DFT results

Calculations on Rb$_2$BiMoO$_8$P in Ibca, No. 73 with r2SCAN meta-GGA yield an energy separation between the two highest valence bands of 0.00 eV.